Simulation summary

When Cu3O7PbTe in #62 is calculated with r²SCAN, the me* along b is 0.86 mₑ, the electron mass parallel to the c-axis is 5.0 mₑ and the electron effective mass along the a axis is 21 mₑ.

When Sn2Ta in #140 is calculated with r²SCAN, the real part ε1 of the complex permittivity for 633 nm light is 2.4 and the imaginary permittivity ε″ at 633 nm is 19.

We ran r²SCAN on Cs2F6KZn in #225 and found that its formation energy per atom is -2.65 eV per atom.

When RbVF4 in Cmmm is calculated with r²SCAN+U, the band-gap shift per unit pressure is -10.0 meV/GPa, the theoretical change in band gap per unit volumetric strain is 0.53 eV, the theoretical aV (lowest direct gap) is 0.38 eV, the slope of ln(magnetic moment) vs. ln(volume) is 0.08 and the incompressibility K is 53.1 GPa.